[r2SCAN+rVV10] ZrCl4(ads) on clean Cu(100), coverage 0.99 per nm², intact: shortest adsorbate–surface Zr–Cu distance = 2.42 angstrom, shortest adsorbate–surface Cl–Cu distance = 2.39 angstrom, largest change in zirconium-chlorine bond length on adsorption = 0.162 angstrom